DFT results

- ScZnPO in No. 166: r²SCAN enthalpy of formation -1.91 eV per atom
- IrTe2 in Pa-3: r²SCAN+rVV10 enthalpy of formation -0.26 eV per atom
- Sr3As8Te3 in P21/m: HSE calculated energy band gap 0.98 eV
- Nb3WC4(310) in No. 221: r²SCAN+rVV10 surface energy per unit area 2.26 J/m²
- HfTiSe3S in Pm, (010) surface: r²SCAN surface energy per unit area 0.53 J/m²
- thortveitite-type Cd2V2O7: HSE enthalpy of formation -2.04 eV per atom
- Ti7WRu6(10-11) in No. 148: r²SCAN surface energy per unit area 3.01 J/m²
- ScCo16Si15 in No. 146: r²SCAN calculated energy band gap 0.00 eV
- V14Mo14PoO76 in No. 146: r²SCAN+rVV10 V/N 14.0 Å³ per atom
- Ba4Sc2Hf2O11 in No. 123: HSE net magnetization 0.00 μB/atom
- Na2Fe3O6 in No. 12: r²SCAN+U+rVV10 enthalpy of formation -1.65 eV per atom
- BiCu2SbS4 in No. 11: HSE calculated energy band gap 1.23 eV
- Cu16Cd7InCmSn7Te24S8 in No. 1: r²SCAN+rVV10 V/N 27.3 Å³ per atom
- Ga2SiS2 in No. 164: the study of doping limits (r²SCAN+rVV10, against HSE06's band edges) p-type doping limit relative to the valence band maximum -0.87 eV, E_CBM − E_pin for n-type doping 0.80 eV
- Sr2MgO2F2 in No. 139: r²SCAN density ρ 4.31 g cm⁻³, cohesive energy of the solid 5.18 eV per atom
- GaVSi22O48 in No. 5: r²SCAN modulus of rigidity 40 GPa, modulus of elasticity 87 GPa